When Eu2Ni3Sb4 (space group P-4m2) is calculated with DFT-r2SCAN, the energy of formation is -0.65 eV per atom.
When fergusonite LuTaO₄ (space group C2/c) is calculated with DFT-r2SCAN, the density is 9.82 g/cm³, the energy above competing phases is -60 meV/atom and the cohesive energy is 7.46 eV/atom. In experiments on LuTaO4 (phase not stated), the density is 9.75 g/cm³.